First-principles data

orthorhombic TaW(100) in Cmmm, no. 65, thickness t = 6.4 Å by r2SCAN → average distance from each atom to its closest neighbor 2.645 Å, extent of the slab's atomic coordinates along the surface normal 4.664 Å, minimum interatomic distance 2.635 Å
rutile VO2 in P42/mnm, (100) surface, 6.9 Å film by PBE → average distance from each atom to its closest neighbor 1.838 Å, extent of the slab's atomic coordinates along the surface normal 6.521 Å, minimum interatomic distance 1.782 Å
hexagonal graphite (C), two-dimensional crystal, 3 layers thick by r2SCAN+rVV10 → average distance from each atom to its closest neighbor 1.418 Å, out-of-plane distance between the outermost atoms 6.714 Å, mean spacing of neighbouring layers 3.357 Å
orthorhombic Mg3NiC4(010) in Immm, no. 71, thickness t = 4.3 Å by PBEsol → average distance from each atom to its closest neighbor 1.699 Å, extent of the slab's atomic coordinates along the surface normal 3.168 Å, minimum interatomic distance 1.280 Å
orthorhombic PdSeS(100) in Pca21, no. 29, thickness t = 11.5 Å by PBEsol → average distance from each atom to its closest neighbor 2.272 Å, extent of the slab's atomic coordinates along the surface normal 10.29 Å, minimum interatomic distance 2.227 Å
periclase (MgO), (001)-oriented surface, thickness t = 17.0 Å by PBE → average distance from each atom to its closest neighbor 2.122 Å, extent of the slab's atomic coordinates along the surface normal 14.95 Å, minimum interatomic distance 2.107 Å
NaBiF4 in R-3m, (11-20) surface, 6.0 Å film by r2SCAN → average distance from each atom to its closest neighbor 2.253 Å, extent of the slab's atomic coordinates along the surface normal 3.945 Å, minimum interatomic distance 2.192 Å
tetragonal NaScHgCd(110) in P4mm, no. 99, thickness t = 9.8 Å by PBEsol → average distance from each atom to its closest neighbor 2.941 Å, extent of the slab's atomic coordinates along the surface normal 8.248 Å, minimum interatomic distance 2.835 Å
monoclinic Na3Ag2Cl5(100) in C2/m, no. 12, thickness t = 17.2 Å by PBE → average distance from each atom to its closest neighbor 2.691 Å, extent of the slab's atomic coordinates along the surface normal 16.00 Å, minimum interatomic distance 2.499 Å
monoclinic W2MoS4Se2 in Cm, no. 8, two-dimensional crystal, 1-layer by PBE+D3(BJ) → average distance from each atom to its closest neighbor 2.433 Å, out-of-plane distance between the outermost atoms 3.320 Å, cell length a 3.197 Å, unit-cell parameter b 16.61 Å
ReCoB, thin film exposing the (100) face, ≈8 Å thick, Co → Au substitution at the outermost Co sites by PBEsol → average distance from each atom to its closest neighbor 2.154 Å, out-of-plane distance between the outermost atoms 8.194 Å, minimum distance d_min from a substitution site to any atom in the rest of the slab 2.179 Å
tetragonal LuBa2Cu3O6(101) in P4/mmm, no. 123, thickness t = 10.9 Å by r2SCAN → average distance from each atom to its closest neighbor 2.027 Å, extent of the slab's atomic coordinates along the surface normal 9.591 Å, minimum interatomic distance 1.779 Å
Cu3Au-type MnPt3(111), thickness t = 6.7 Å by PBEsol → average distance from each atom to its closest neighbor 2.710 Å, extent of the slab's atomic coordinates along the surface normal 4.568 Å, minimum interatomic distance 2.690 Å
α-Bi(11-20), thickness t = 9.2 Å by PBE → average distance from each atom to its closest neighbor 3.067 Å, extent of the slab's atomic coordinates along the surface normal 6.708 Å, minimum interatomic distance 3.067 Å
MgIn, thin film exposing the (110) face, ~9 Å thick ({100} of the parent cubic lattice), outermost In replaced by Al by PBEsol → average distance from each atom to its closest neighbor 3.034 Å, out-of-plane distance between the outermost atoms 6.865 Å, minimum distance d_min from a substitution site to any atom in the rest of the slab 3.008 Å
half-Heusler TiNiSn(110) in F-43m, no. 216, thickness t = 10.4 Å by PBEsol → average distance from each atom to its closest neighbor 2.476 Å, extent of the slab's atomic coordinates along the surface normal 8.605 Å, minimum interatomic distance 2.377 Å
rhombohedral Al2CS(11-20) in R3m, no. 160, thickness t = 8.5 Å by PBEsol → average distance from each atom to its closest neighbor 1.961 Å, extent of the slab's atomic coordinates along the surface normal 7.400 Å, minimum interatomic distance 1.713 Å
L10 NiPt in P4/mmm, (110) surface, 9.6 Å film by PBE → average distance from each atom to its closest neighbor 2.601 Å, extent of the slab's atomic coordinates along the surface normal 7.640 Å, minimum interatomic distance 2.577 Å
orthorhombic ScNbSi2(100) in Pmn21, no. 31, thickness t = 9.2 Å by PBE → average distance from each atom to its closest neighbor 2.517 Å, extent of the slab's atomic coordinates along the surface normal 7.621 Å, minimum interatomic distance 2.395 Å
rhombohedral GeSb2Te4(10-11) in R-3m, no. 166, thickness t = 3.7 Å by PBEsol → average distance from each atom to its closest neighbor 2.881 Å, extent of the slab's atomic coordinates along the surface normal 3.930 Å, minimum interatomic distance 2.836 Å
rhombohedral ordered InP0.6As0.4(11-20) in R3m, no. 160, thickness t = 6.3 Å by PBEsol → average distance from each atom to its closest neighbor 2.560 Å, extent of the slab's atomic coordinates along the surface normal 4.862 Å, minimum interatomic distance 2.512 Å
half-Heusler HfPtGe(110), thickness t = 10.8 Å by PBEsol → average distance from each atom to its closest neighbor 2.585 Å, extent of the slab's atomic coordinates along the surface normal 8.670 Å, minimum interatomic distance 2.518 Å
orthorhombic ordered MoS0.5Te1.5 in Pmc21, no. 26, two-dimensional crystal, 2 layers thick by rev-vdW-DF2 → average distance from each atom to its closest neighbor 2.570 Å, out-of-plane distance between the outermost atoms 10.76 Å, mean spacing of neighbouring layers 6.989 Å
Sc2GaN3 in P-3m1, (10-10) surface, 8.2 Å film by PBE → average distance from each atom to its closest neighbor 2.035 Å, extent of the slab's atomic coordinates along the surface normal 7.131 Å, minimum interatomic distance 1.913 Å